Simulation summary

cubic silicon (Si) (space group Fd$\bar{3}$m), Si-site C impurity at the Frank partial bounding an extrinsic stacking fault, Burgers vector 1/3⟨111⟩, line along ⟨110⟩, fault plane (111), core structure: 5/7 ring, with every atom fourfold, one defect per 15.4 Å of line by r²SCAN → distance from C to its nearest atom (in the bulk, charge 0) 2.01 Å, Löwdin charge of C (in the bulk, charge 0) -0.77 e, relaxation volume (in the bulk, charge 0) -25.1 Å³